First-principles data

Si(100)-(2×1):H with one H bonded to each Si of every dimer, band of the twist of CH2 bonded to C and N (one mode per cell) at the reacting site after the step Si-H* + Hf(NEtMe)4 → Si-NEtMe* + HfH(NEtMe)3, cell area 1.2 nm² by DFT-PBEsol (remark: the product may have lower forms) => harmonic vibrational wavenumber ν̃ 1284 cm^-1
a-SiO<sub>2</sub> (4.1 OH/nm²), band of the Hf-N stretch of N bonded to two C and Hf (mixed with the skeletal bend at N bonded to two C and Hf; one mode per cell) at the reacting site after the step O-H* + O-Hf(C5H5)(NMe2)2* → (O)2Hf(C5H5)(NMe2)* + HNMe2 (earlier: HfCp(NMe2)3 binds at O-H and loses NMe2 as HNMe2), cell area 1.5 nm² by r2SCAN+rVV10 (remark: such values missed their lab check in r2SCAN+rVV10; one small patch, and a learned potential made the glass; the product may have lower forms; less sure, as it couples to atoms that were held) => harmonic vibrational wavenumber ν̃ 522 cm^-1, ω<sub>harm</sub> (D in place of H) 471 cm^-1